DFT results

crystal; system; method; remark; initial-state In 1s binding energy relative to the average for indium in the defect-free film [eV]; In 1s BE shift (initial state only, same atom, defective minus pristine) [eV]
amorphous InGaZnO4 of low density (4.75 g/cm³); "In atom (bonded to 4 O; 3.81 Å from the defect) at interstitial H (charge +1; as a hydroxyl; nearest metals Ga at 2.4 Å, In at 2.7 Å, Zn at 2.9 Å, In at 2.9 Å and Zn at 3.2 Å)"; DFT (r2SCAN); "not checked against measurements; a learned potential made the glass; without the cell's charged background, about 0.2 eV higher per unit of positive charge; with the core hole its sign may differ"; 0.47; 0.08